Calculated properties

formula	space group	case	functional	remark	result
B4 MgS	-	-1.6% isotropic strain within the (0001) plane	DFT (PBEsol)	-	theoretical band gap 3.5 eV
BaNbO6SrTi	F-43m	-	SevenNet-l3i5 (machine-learned potential)	without LO-TO splitting	highest phonon wavenumber at q = 0 (without LO–TO splitting) 673 cm-1
yttrium scandium nitride YScN2	P4/mmm	-	DFT-LDA	-	lowest optical-branch frequency at the BZ center (negative for an imaginary mode) -156.4 cm-1
GaAl3P3As	R3m	+3% uniaxial strain along [0001]	DFT (PBEsol)	-	theoretical smallest direct gap 1.621 eV
ZnHgBr4	-	sheet, +1.2% biaxial strain in its plane	PBE+D4	doubtful	average electron effective mass 0.47 m0
Al5B2P7	R3m	-	HSE06 hybrid DFT	-	theoretical smallest direct gap 2.051 eV
magnesium zinc selenide MgZnSe2	P-4m2	-0.5% isotropic strain within the (100) plane	HSE06@PBE	-	theoretical smallest direct gap 2.653 eV
Ge3Si	P-3m1	uniaxial strain ε = +0.8% along [0001]	PET-OMAD-S (machine-learned potential)	-	lowest optical-branch frequency at the BZ center (negative for an imaginary mode) 51.33 cm-1
CMnOSi	Cm	+0.75% isotropic strain within the (001) plane	revTPSS	-	average electron effective mass 1.21 m0
FeCoB2	Pmc21	-	DFT (PBE)	-	N(E) within ~0.2 eV of EF 0.543 states/eV per atom; spin polarization near EF -60.85 %; maximum local spin moment 1.154 μB
WCoGe	P-62m	-	DFT (PBEsol)	-	spin polarization near EF -19.77 %; maximum local spin moment 0.508 μB
Nb3Co8Al	R3m	-	DFT (PBE)	-	N(E) within ~0.4 eV of EF 1.398 states/eV per atom; spin polarization near EF -11.94 %; maximum local spin moment 0.336 μB